First-principles data

crystal & case & theory & remark & IIR per cell (E ⊥ surface) [km/mol] \\
\hline
α-cristobalite SiO₂(101) surface with 4.9 single silanol groups per nm² & band of the Si-O stretch of OH bonded to Si (mixed with the bend of OH bonded to Si; motion of the slab's own bonds; the lower in wavenumber of 2 such; one mode per cell) at the reacting site after the step O-MoCl4* + N2H4 → O-MoCl3(NHNH2)* + HCl (earlier: MoCl5 binds at O-H and loses Cl as HCl), cell area 1.6 nm² & DFT (PBEsol) & not checked against measurements; the product may have lower forms & 44 \\